Computed values

| crystal | system | theory | remark | Franck-Condon relaxation energy in charge state 0 after the vertical transition from -1 [eV] | ΔQ between the relaxed geometries of charge states 0 and -1 [amu^½ Å] |
|---|---|---|---|---|---|
| H_i near the a-ZrO$_{2}$/a-Al$_{2}$O$_{3}$ interface | depth of 5.8 Å in amorphous ZrO$_{2}$ from interface 2, 1 O neighbor(s) in charge state +1, 2 Zr neighbor(s) in charge state -1 | hybrid DFT (HSE06) | one site in one model; a metastable level; the H stays a proton, with its electrons on the stack's own atoms; this method missed its lab check; includes rebonding | 2.58 | 8.5 |